DFT results

Compound  Symmetry  Method  E_form [eV atom⁻¹]
HfSe₂S₃  Cmcm, orthorhombic  r2SCAN+rVV10  -0.83
Tl₂AgAlF₆  Fm3̄m, cubic  HSE  -2.48
Ti2OCl  P-3m1  r2SCAN+rVV10  -2.01
CaCeNi4Al2  P-6m2  r²SCAN  -0.42
WF3  Im-3  r2SCAN+U  -2.48
TbFeH₃  Pm3̄m, cubic  GGA-PBE  -0.40
Rb₂NaAu₃Bi₂  P2₁/m, monoclinic  r2SCAN+rVV10  -0.37
Ti₃TaNb₆  P4mm, tetragonal  GGA-PBE  0.05
SmRu  Pnma  GGA-PBE  -0.15
MgB₂O₄  P2₁/c, monoclinic  PBE0  -2.62
AgNiO₂  P2₁/c, monoclinic  r2SCAN+U  -0.76
Y₂Mn₇O₁₀  C2/m, monoclinic  r2SCAN+U  -2.44